Calculated properties

crystal; space group; case; theory; calculated band gap E_g [eV]
NbNi2Zn3; P4/mmm; (110) slab, film thickness 8.1 Å; HSE06; 0.0
Au4SnGeSb2; Imma; -; HISS; 0.0